When a neutral Ni$_{i}$ center in As$_2$BaNbNi (No. 119) (pure-element reservoirs, 25-atom supercell) is calculated with DFT-LDA (remark: doubtful: it includes the strain energy of another functional's geometry), the formation enthalpy is -0.49 eV.